Formula; System; Functional; Remark; Zero point energy (ZPE) [eV]
gaseous NbF5(py)⁻; doublet, anion of: pentafluoro(pyridine)niobium; ωB97X-D3(BJ); -; 2.746
gaseous AlCl2(hmds)⁻; doublet, anion of: (bis(trimethylsilyl)amido)dichloroaluminium; ωB97X-D3(BJ); -; 6.352
gaseous PdCpH⁻; doublet, anion of: (cyclopentadienyl)hydridopalladium; ωB97X-D3(BJ); -; 2.360
gaseous ZrCl3(hfac)⁻; doublet, anion of: trichloro(hexafluoroacetylacetonato)zirconium; ωB97X-D3(BJ); -; 1.882
gaseous CrO2H(NMe2)⁺; doublet, rearranged, cation of: (dimethylamido)hydridodioxochromium; ωB97X-D3(BJ); -; 2.664
gaseous ScCl2(NEt2); name: dichloro(diethylamido)scandium; ωB97X-D3(BJ); -; 3.847
gaseous Sn(OEt)4; name: tetraethoxotin; ωB97X-D3(BJ); -; 7.698
gaseous Mn(OH)(Me-amd)⁻; quintet, anion of: (N,N'-dimethylacetamidinato)(hydroxo)manganese; ωB97X-D3(BJ); -; 3.870
gaseous Ru(vtms)(CO)4⁻; doublet, anion of: tetracarbonyl(vinyltrimethylsilane)ruthenium; ωB97X-D3(BJ); -; 5.106
gaseous PtCp2⁻; doublet, rearranged, anion of: bis(cyclopentadienyl)platinum; ωB97X-D3(BJ); -; 4.461
gaseous ZrCl3(dmae); name: trichloro(2-dimethylaminoethoxo)zirconium; ωB97X-D3(BJ); -; 4.113
gaseous Pt(CO)3(SMe2)⁻; doublet, in loosely held pieces, anion of: tricarbonyl(dimethyl sulfide)platinum; ωB97X-D3(BJ); -; 2.714
gaseous V(NtBu)I3⁻; doublet, anion of: (tert-butylimido)triiodovanadium; ωB97X-D3(BJ); -; 3.521
gaseous Zr(OMe)4(NHMe2)⁺; doublet, in loosely held pieces, cation of: (dimethylamine)tetramethoxozirconium; ωB97X-D3(BJ); DFT may falsely share the charge between the ion's pieces; 7.035
gaseous Ti(CH2Ph)Cl3; name: (benzyl)trichlorotitanium; ωB97X-D3(BJ); -; 3.348
gaseous BMe2(OPh); name: dimethyl(phenoxy)borane; ωB97X-D3(BJ); -; 4.746